Computed values

According to r²SCAN molecular dynamics, a knocked-on sulfur atom in MoS2 (2H phase, Mo coordination 3, 150 atoms, 0 K, r2SCAN+rVV10 a and c, Miller-Bravais recoil direction [-0.18 -0.82 1 0.12], 50° from the nearest bond, impact parameter 0.8 Å relative to the Mo atom 3.9 Å ahead) (remark: not checked against measurements; from the kinematics of one head-on collision with a free atom) has a kinematic threshold energy Eth of incident Xe ions for any lasting lattice damage of 37.6 eV and a knock-on threshold Eth (incident electron energy, any stable defect) of 273 keV. At the r²SCAN molecular dynamics level, a knocked-on antimony atom in Sb2Te3 (quintuple-layer tetradymite, 6 bonded Te, 140 atoms at 0 K with the r2SCAN+rVV10 lattice, PKA direction roughly 3° from [0001], 53° from pointing at a bonded neighbour, its line passing 2.2 Å from the Te atom 4.8 Å ahead) (remark: not checked against measurements; from the kinematics of one head-on collision with a free atom) shows a kinematic threshold energy Eth of incident Xe ions for any lasting lattice damage of 4.20 eV and a knock-on threshold Eth (incident electron energy, any stable defect) of 195 keV.